Computed values

Sn5Ge4Si3 (Cm, #8), Tl_{Sn} (next to 1 Ge and 3 Sn), 1-in-15 replacement by r2SCAN+rVV10+SOC => density of electronic states g(E) within roughly 0.4 eV on either side of the Fermi level 0.147 states/eV per atom
AgAuSn2 (Pnnm, #58) by rMS-RPBEl => density of electronic states g(E) within roughly 0.4 eV on either side of the Fermi level 0.344 states/eV per atom
Ir4Ga3Al (P4/mmm, #123), Al_{Ga}^{0} (site 1 of 2), 32-site supercell by r2SCAN+SOC => density of electronic states g(E) within roughly 0.4 eV on either side of the Fermi level 0.304 states/eV per atom
TaNbWAl9 (Fmm2, #42), Zn_{Al} (next to 8 Al, 2 Nb, 1 Ta and 1 W), 1-in-27 replacement by r2SCAN-L => density of electronic states g(E) within roughly 0.4 eV on either side of the Fermi level 0.266 states/eV per atom
face-centered cubic Co, W_{Co}, 1-in-27 replacement by MS0 => density of electronic states g(E) within roughly 0.4 eV on either side of the Fermi level 0.674 states/eV per atom, DOS spin polarization near EF -30.94 %, maximum local spin moment 1.727 μB
CoCu (P3m1), Fe substituting for Co (site 5 of 7), 14.3% Fe by r2SCAN => density of electronic states g(E) within roughly 0.4 eV on either side of the Fermi level 0.538 states/eV per atom, DOS spin polarization near EF -47.84 %, net magnetic moment of the simulation cell (spin only) 13.26 μB, maximum local spin moment 2.750 μB
Ti2PdSi2 (P4/mbm, #127) by WC => density of electronic states g(E) within roughly 0.4 eV on either side of the Fermi level 0.594 states/eV per atom
Mg2Hf2Zr (I4/mmm, #139), V_{Zr}^{0}, 25-site supercell by r2SCAN+SOC => density of electronic states g(E) within roughly 0.4 eV on either side of the Fermi level 0.802 states/eV per atom
ZrTiCoNiGe2 (Pm, #6) by PBEsol => density of electronic states g(E) within roughly 0.4 eV on either side of the Fermi level 0.725 states/eV per atom, mixing energy relative to Zr2CoNiGe2 and Ti2CoNiGe2 in the Pmc21 structure 15.33 meV/atom
Li3Ti4O8 (C2/m, #12), Hf_{Ti} (site 1 of 3), doped with 12.5% hafnium by LDA => density of electronic states g(E) within roughly 0.4 eV on either side of the Fermi level 0.243 states/eV per atom
Y5ScAl4 (P4/mmm) by rev-vdW-DF2 => density of electronic states g(E) within roughly 0.4 eV on either side of the Fermi level 0.770 states/eV per atom
AgBiTe2 (R-3m, #166) by HSE06 => density of electronic states g(E) within roughly 0.4 eV on either side of the Fermi level 0.075 states/eV per atom
Zr3Ti3GeSi2 (P31m, #157), Hf_{Ti}, 1-in-9 replacement by r2SCAN+SOC => density of electronic states g(E) within roughly 0.4 eV on either side of the Fermi level 0.671 states/eV per atom
CsLiHgF6 (P312), neutral H interstitial, 27-atom cell by r2SCAN+SOC (remark: doubtful: the cells may differ in a second way, such as a distortion that only some of them made, so their differences needn't come from the stated change) => density of electronic states g(E) within roughly 0.4 eV on either side of the Fermi level 0.408 states/eV per atom
CaPtSiGe2 (I4mm, #107), La_{Ca}, doped with 10% lanthanum by r2SCAN => density of electronic states g(E) within roughly 0.4 eV on either side of the Fermi level 0.312 states/eV per atom
Y3Cu4Si4 (Immm) by MS-B86bl => density of electronic states g(E) within roughly 0.4 eV on either side of the Fermi level 0.232 states/eV per atom